Simulation summary

Crystal; Case; Functional; Remark; Work function at an adsorbate density of 6.3 nm⁻² [eV]; Average QTAIM (Bader) charge per adsorbate at 6.3 nm⁻² [e]; Work function at an adsorbate density of 11.4 nm⁻² [eV]; Average QTAIM (Bader) charge per adsorbate at 11.4 nm⁻² [e]
OH-covered Si-terminated PtSi(011) (cell axes b < a < c); periodic surface cell of 1.58 square nanometres; rev-vdW-DF2; "the surface itself rearranges; may be far too high, as forms that rebuild the surface were set aside"; 4.62; -0.80; 4.50; -0.79